First-principles data

a-GaZnO (Ga:Zn = 5:1), Ga atom (bonded to 4 O; 2.59 Å from the defect) at interstitial H (charge +1; as a hydroxyl; nearest metals Ga at 2.3 Å, Ga at 2.4 Å, Ga at 2.5 Å, Ga at 2.6 Å and Ga at 3.4 Å); DFT (r2SCAN) (remark: not checked against measurements; a learned potential made the glass; includes a lasting rearrangement of the glass; without the cell's charged background, about 0.2 eV higher per unit of positive charge; with the core hole its sign may differ); initial-state Ga 1s core-level shift (CLS) from the mean Ga binding energy in the defect-free film 0.02 eV; initial-state Ga 1s core-level binding energy shift relative to the same atom in the defect-free structure 0.20 eV
amorphous In-Ga oxide (In:Ga = 1:2), Ga atom (bonded to 4 O; 2.62 Å from the defect) at an O vacancy holding two H (charge 0; as two H on metals; the missing O was bonded to 3 Ga; nearest metals Ga at 1.9 Å, Ga at 2.3 Å, Ga at 2.7 Å, Ga at 3.0 Å and Ga at 3.3 Å); DFT (r2SCAN) (remark: not checked against measurements; a learned potential made the glass; includes a lasting rearrangement of the glass; with the core hole its sign may differ); initial-state Ga 1s core-level shift (CLS) from the mean Ga binding energy in the defect-free film -0.25 eV; initial-state Ga 1s core-level binding energy shift relative to the same atom in the defect-free structure 0.07 eV
amorphous Ga2O3, Ga atom (bonded to 4 O; 2.50 Å from the defect) at an O vacancy (charge +2; the missing O was bonded to 3 Ga; nearest metals Ga at 1.8 Å, Ga at 2.5 Å, Ga at 2.5 Å, Ga at 2.5 Å and Ga at 3.1 Å); DFT (r2SCAN) (remark: not checked against measurements; a learned potential made the glass; includes a lasting rearrangement of the glass; without the cell's charged background, about 0.2 eV higher per unit of positive charge; with the core hole its sign may differ); initial-state Ga 1s core-level shift (CLS) from the mean Ga binding energy in the defect-free film 0.32 eV; initial-state Ga 1s core-level binding energy shift relative to the same atom in the defect-free structure 0.28 eV
a-InGaO (In:Ga = 1:5), Ga atom (with a share of the trapped electrons; neighbours O at 1.84, 1.90 and 1.94 Å; nearest metal Ga at 2.42 Å; 1.64 Å from the defect) at an O vacancy (charge 0; the missing O was bonded to 3 Ga; nearest metals Ga at 1.5 Å, Ga at 1.6 Å, Ga at 2.3 Å, In at 3.5 Å and Ga at 3.7 Å); DFT (r2SCAN) (remark: not checked against measurements; a learned potential made the glass; with the core hole its sign may differ); initial-state Ga 1s core-level shift (CLS) from the mean Ga binding energy in the defect-free film 0.09 eV; initial-state Ga 1s core-level binding energy shift relative to the same atom in the defect-free structure -0.06 eV
a-InGaO (In:Ga = 1:1), Ga atom (with a share of the trapped electrons; neighbours O at 1.91, 1.93 and 1.94 Å; nearest metal Ga at 2.45 Å; 1.86 Å from the defect) at an O vacancy (charge 0; the missing O was bonded to 3 Ga; nearest metals Ga at 1.4 Å, Ga at 1.9 Å, Ga at 2.3 Å, In at 3.4 Å and Ga at 3.7 Å); DFT (r2SCAN) (remark: not checked against measurements; a learned potential made the glass; with the core hole its sign may differ); initial-state Ga 1s core-level shift (CLS) from the mean Ga binding energy in the defect-free film -0.06 eV; initial-state Ga 1s core-level binding energy shift relative to the same atom in the defect-free structure -0.44 eV
non-crystalline In–Ga–Zn oxide with [In]:[Ga]:[Zn] = 2:3:1, Ga atom (bonded to 4 O; 3.89 Å from the defect) at an O vacancy (charge +2; the missing O was bonded to 1 In, 1 Ga and 1 Zn; nearest metals Zn at 1.7 Å, Ga at 1.9 Å, In at 2.3 Å, Ga at 3.5 Å and Ga at 3.8 Å); DFT (r2SCAN) (remark: not checked against measurements; a learned potential made the glass; without the cell's charged background, about 0.2 eV higher per unit of positive charge; with the core hole its sign may differ); initial-state Ga 1s core-level shift (CLS) from the mean Ga binding energy in the defect-free film 0.29 eV; initial-state Ga 1s core-level binding energy shift relative to the same atom in the defect-free structure 0.03 eV
a-GaZnO (Ga:Zn = 2:1), Ga atom (bonded to 4 O; 2.41 Å from the defect) at interstitial H (charge +1; as a hydroxyl; nearest metals Ga at 2.4 Å, Zn at 2.4 Å, Ga at 2.6 Å, Ga at 3.1 Å and Ga at 3.3 Å); DFT (r2SCAN) (remark: not checked against measurements; a learned potential made the glass; without the cell's charged background, about 0.2 eV higher per unit of positive charge; with the core hole its sign may differ); initial-state Ga 1s core-level shift (CLS) from the mean Ga binding energy in the defect-free film 0.33 eV; initial-state Ga 1s core-level binding energy shift relative to the same atom in the defect-free structure 0.31 eV
amorphous In-Ga-Zn oxide (In:Ga:Zn = 1:4:1), Ga atom (bonded to 4 O; 2.87 Å from the defect) at interstitial H (charge -1; as H on metal; nearest metals Ga at 1.6 Å, Zn at 1.8 Å, Ga at 2.8 Å, Ga at 2.9 Å and Ga at 3.0 Å); DFT (r2SCAN) (remark: not checked against measurements; a learned potential made the glass; usually not the lowest form at this charge; without the cell's charged background, about 0.2 eV higher per unit of positive charge; with the core hole its sign may differ); initial-state Ga 1s core-level shift (CLS) from the mean Ga binding energy in the defect-free film 0.11 eV; initial-state Ga 1s core-level binding energy shift relative to the same atom in the defect-free structure -0.34 eV